DFT results

With DFT (r2SCAN), we obtain for the (111) facet of AgLi₂Sn in No. 216 a r²SCAN adsorption energy of H of -0.08 eV, a r²SCAN adsorption energy of Cl of -2.13 eV and a r2SCAN-calculated ΔΔE_ads(H − Cl) of 2.05 eV.
With DFT (r2SCAN), we obtain for the (01-12) surface of NiPd in R-3m a r²SCAN adsorption energy of H of -0.45 eV, a r²SCAN adsorption energy of S of -1.755 eV and a r2SCAN-calculated ΔΔE_ads(H − S) of 1.30 eV.
Calculations on the (112) facet of Ge₃La₂MgRh₄ in No. 115 with DFT (r2SCAN) yield a r²SCAN adsorption energy of H of -0.84 eV, a r²SCAN adsorption energy of S of -2.216 eV and a r2SCAN-calculated ΔΔE_ads(H − S) of 1.37 eV.
Calculations on the (201) facet of Ni₃O₄ in No. 65 with DFT (r2SCAN) yield a r²SCAN adsorption energy of H of -1.54 eV, a r²SCAN adsorption energy of S of 0.55 eV and a r2SCAN-calculated ΔΔE_ads(H − S) of -2.09 eV.
With DFT (r2SCAN), we obtain for the (001) facet of Ge₂La₂Pd₅ in No. 123 a r²SCAN adsorption energy of H of -0.51 eV, a r²SCAN adsorption energy of S of -2.33 eV and a r2SCAN-calculated ΔΔE_ads(H − S) of 1.82 eV.
Calculations on the (101̄0) facet of Mo₃RbS₃ in No. 176 with DFT (r2SCAN) yield a r²SCAN adsorption energy of H of 1.02 eV, a r²SCAN adsorption energy of N of 1.71 eV and a r2SCAN-calculated ΔΔE_ads(H − N) of -0.69 eV.
With DFT (r2SCAN), we obtain for the (110) facet of FeGaMn₂N in No. 12 a r²SCAN adsorption energy of H of -0.23 eV, a r²SCAN adsorption energy of O of -0.42 eV and a r2SCAN-calculated ΔΔE_ads(H − O) of 0.19 eV.
Calculations on the (111) facet of Au (slab: large) with DFT (r2SCAN) yield a r²SCAN adsorption energy of H of 0.14 eV, a ΔE_OH* (r2SCAN) of 1.09 eV and an E_ads(H) − E_ads(OH) (r²SCAN) of -0.95 eV.
Calculations on the (001) facet of IrO₄Sr₂ in No. 142 with DFT (r2SCAN) yield a r²SCAN adsorption energy of H of -0.15 eV, a ΔE_CH₃* (r2SCAN) of 1.19 eV and an E_ads(H) − E_ads(CH₃) (r²SCAN) of -1.35 eV.
With DFT (r2SCAN), we obtain for the (0001) surface of Na2Pt3Sb in R-3m a r²SCAN adsorption energy of H of -0.397 eV, a ΔE_CO* (r2SCAN) of -1.74 eV and an E_ads(H) − E_ads(CO) (r²SCAN) of 1.35 eV.
With DFT (r2SCAN), we obtain for the (001) facet of Al₃Fe₂ in No. 139 a r²SCAN adsorption energy of H of -0.23 eV, a ΔE_CH₃* (r2SCAN) of 0.17 eV and an E_ads(H) − E_ads(CH₃) (r²SCAN) of -0.40 eV.
Calculations on the (010) surface of BaCa2Pt in Cmcm with DFT (r2SCAN) yield a r²SCAN adsorption energy of H of -0.71 eV, a ΔE_CO* (r2SCAN) of -1.659 eV and an E_ads(H) − E_ads(CO) (r²SCAN) of 0.95 eV.
With DFT (r2SCAN), we obtain for the (1̄13) facet of Co₁₃Fe₂ in No. 2 a r²SCAN adsorption energy of H of -0.72 eV, a r²SCAN adsorption energy of S of -2.14 eV and a r2SCAN-calculated ΔΔE_ads(H − S) of 1.42 eV.
With DFT (r2SCAN), we obtain for the (111) facet of L12 Pd₃Sn (slab: large) a r²SCAN adsorption energy of H of -0.70 eV.
With DFT (r2SCAN), we obtain for the (311̄) facet of Pt₅Rh₂ in No. 12 a r²SCAN adsorption energy of H of -0.595 eV, a ΔE_CO* (r2SCAN) of -2.08 eV and an E_ads(H) − E_ads(CO) (r²SCAN) of 1.48 eV.
With DFT (r2SCAN), we obtain for B₂NiW in No. 62 a r²SCAN adsorption energy of H of -0.82 eV, a r²SCAN adsorption energy of S of -2.73 eV and a r2SCAN-calculated ΔΔE_ads(H − S) of 1.91 eV.
Calculations on the (111) surface of Ti3Zn3N in Fd-3m with DFT (r2SCAN) yield a r²SCAN adsorption energy of H of -1.533 eV.
Calculations on the (101̄0) facet of FeSb₃Zr₅ in No. 193 with DFT (r2SCAN) yield a r²SCAN adsorption energy of H of -1.12 eV, a r²SCAN adsorption energy of O of -2.85 eV and a r2SCAN-calculated ΔΔE_ads(H − O) of 1.73 eV.
Calculations on the (101) facet of FeSn₂ in No. 140 with DFT (r2SCAN) yield a r²SCAN adsorption energy of H of 0.09 eV, a r²SCAN adsorption energy of O of 0.35 eV and a r2SCAN-calculated ΔΔE_ads(H − O) of -0.26 eV.
Calculations on the (110) facet of Nb with DFT (r2SCAN) yield a r²SCAN adsorption energy of H of -1.01 eV, a r²SCAN adsorption energy of O of -2.45 eV and a r2SCAN-calculated ΔΔE_ads(H − O) of 1.45 eV.
Calculations on the (102) facet of Co₂IrSc₅ in No. 140 with DFT (r2SCAN) yield a r²SCAN adsorption energy of H of -1.11 eV, a ΔE_CH₃* (r2SCAN) of -0.39 eV and an E_ads(H) − E_ads(CH₃) (r²SCAN) of -0.72 eV.
Calculations on the (11-20) surface of Ba3Cr2MoO9 in P63/mmc with DFT (r2SCAN) yield a r²SCAN adsorption energy of H of -0.487 eV, a ΔE_CO* (r2SCAN) of -0.95 eV and an E_ads(H) − E_ads(CO) (r²SCAN) of 0.46 eV.
With DFT (r2SCAN), we obtain for the (110) facet of BiCu₃Ni₄O₁₂ in No. 204 a r²SCAN adsorption energy of H of -2.19 eV.
Calculations on the (001) surface of Gd2Ni2Zn in Immm with DFT (r2SCAN) yield a r²SCAN adsorption energy of H of -0.46 eV, a r²SCAN adsorption energy of S of -2.61 eV and a r2SCAN-calculated ΔΔE_ads(H − S) of 2.15 eV.
With DFT (r2SCAN), we obtain for Sb₃Te₂ in No. 166 a r²SCAN adsorption energy of H of -0.02 eV.
With DFT (r2SCAN), we obtain for the (0001) facet of D88 Si₃Zr₅ a r²SCAN adsorption energy of H of -1.58 eV.
Calculations on the (001) surface of Pt2Cu2Be in I4/mmm with DFT (r2SCAN) yield a r²SCAN adsorption energy of H of -0.133 eV.
With DFT (r2SCAN), we obtain for the (112̄0) facet of Cr₂GaMn₃ in No. 164 (slab: large) a r²SCAN adsorption energy of H of -0.62 eV, a ΔE_CO* (r2SCAN) of -1.26 eV and an E_ads(H) − E_ads(CO) (r²SCAN) of 0.64 eV.
Calculations on the (010) surface of Cu3Sn in Cmcm with DFT (r2SCAN) yield a r²SCAN adsorption energy of H of -0.398 eV.
With DFT (r2SCAN), we obtain for AlGeZr₂ in No. 11 (remark: −0.97 eV and −0.93 eV on other faces) a r²SCAN adsorption energy of H of -0.56 eV.
Calculations on the (221) facet of Hg₂MgPd₅ in No. 65 (slab: large) with DFT (r2SCAN) yield a r²SCAN adsorption energy of H of -0.58 eV, a r²SCAN adsorption energy of O of 0.87 eV and a r2SCAN-calculated ΔΔE_ads(H − O) of -1.45 eV.
Calculations on the (122) facet of B₄Mn₃Mo₃ in No. 38 with DFT (r2SCAN) yield a r²SCAN adsorption energy of H of -0.89 eV, a r²SCAN adsorption energy of N of -1.33 eV and a r2SCAN-calculated ΔΔE_ads(H − N) of 0.44 eV.